{"compound": "tetragonal Ba2HfNbO12Sr2Ti2", "space_group": "No. 115", "method": "PBE", "remark": "doubtful: it includes the strain energy of another functional's geometry", "formation enthalpy [eV/atom]": -3.20}